Simulation summary

MgRhSi₂ (010) (Cmcm), 8.9 Å slab by r²SCAN+D3(BJ)-ATM -> workfunction 3.5 eV
In₃Se₂S₂ (110) (C2/m), 11.1 Å slab by HSE06 hybrid DFT -> workfunction 5.3 eV
Zr₃Cu₄Al₂ (100) (C2/m), 8.7 Å slab by DFT (PBEsol) -> workfunction 4.0 eV
PdAu₃ (101̄0) (P6₃/mmc), 9.8 Å slab by MS0 -> workfunction 5.3 eV